crystal, system, method, ²⁷Al CQ [MHz], Voronoi atomic spin population ρ [electrons]
w-aluminum nitride, "Re substitutional on Al, charge +3, spin 1/2, about Cs symmetry, nucleus: Al with 4 N at 1.85 to 1.99 Å, 3.13 Å from the atom with the most spin", r²SCAN on HSE06 geometries, 12.4, 0.013